DFT results

Within G0W0@r2SCAN, orthorhombic Cr2SiO4 (Fddd) is found to have a minimum spin-conserving direct band gap (r2SCAN+G0W0) of 4.04 eV, an energy separation between spin-up and spin-down conduction band edges from one-shot GW on r2SCAN of 0.00 eV, a QP gap Eg from r2SCAN-based G0W0 of 4.00 eV and a VBM spin splitting from G0W0 with an r2SCAN starting point of 0.00 eV.